First-principles data

r2SCAN+U+rVV10 predicts that LiCa2Mg12Ni4AlO20 (space group Cm) has a distance from the holes' edge to the other spin's of 0.00 eV and a holes' distance to the next band at their edge of 0.21 eV.